compound; space group; case; method; result
SbO2; I41/amd; -; PBE+D3; "electronic density of states near the Fermi level (within about 0.2 eV) 0.231 states/eV per atom; structural energy difference relative to the C2/c form 205.5 meV atom⁻¹"
RuCoNiGe6; P3m1; -; SCAN; electronic density of states near the Fermi level (within about 0.2 eV) 0.425 states/eV per atom
In2GaAs2Sb; P3m1; +5.4% shear deformation between [1-100] and [0001]; r2SCAN; electronic density of states near the Fermi level (within about 0.2 eV) 0.042 states/eV per atom
SrSc2PbO6; P4/mmm; under an applied pressure of 3 GPa; PW91; electronic density of states near the Fermi level (within about 0.2 eV) 0.985 states/eV per atom
Hf2NiCu; Amm2; +1% biaxial (001) strain at constant perpendicular cell length; PBEsol; "electronic density of states near the Fermi level (within about 0.2 eV) 0.979 states/eV per atom; avg. Fermi velocity v_F 2.206 10⁵ m/s; strain energy E_s 2.515 meV atom⁻¹"
InAs; P63/mmc; -; PBEsol; "electronic density of states near the Fermi level (within about 0.2 eV) 0.396 states/eV per atom; avg. Fermi velocity v_F 8.078 10⁵ m/s"
TaVN2; P3m1; -; LAK; "electronic density of states near the Fermi level (within about 0.2 eV) 0.286 states/eV per atom; avg. Fermi velocity v_F 3.148 10⁵ m/s"
PdAu; R-3m; +3.6% (10-10) biaxial strain; PBEsol; "electronic density of states near the Fermi level (within about 0.2 eV) 0.651 states/eV per atom; avg. Fermi velocity v_F 5.143 10⁵ m/s; strain energy E_s 24.42 meV atom⁻¹; mean in-plane stress (negative in compression) 6.905 GPa"
hcp Y; P63/mmc; uniaxially strained by -0.75% along [11-20]; r2SCAN; "electronic density of states near the Fermi level (within about 0.2 eV) 1.881 states/eV per atom; avg. Fermi velocity v_F 2.766 10⁵ m/s; strain energy E_s 0.436 meV atom⁻¹; uniaxial stress (tension positive) -0.488 GPa"
Co2AgCu2; C2/m; -; PBEsol; "electronic density of states near the Fermi level (within about 0.2 eV) 0.953 states/eV per atom; spin polarization around the Fermi energy -66.74 %; largest local spin magnetic moment μ_spin 1.624 Bohr magnetons"
Ti2NbMoSi4; Pmm2; -; PBE; electronic density of states near the Fermi level (within about 0.2 eV) 0.508 states/eV per atom
Zr2NbN3; P-3m1; -; LDA; electronic density of states near the Fermi level (within about 0.2 eV) 0.378 states/eV per atom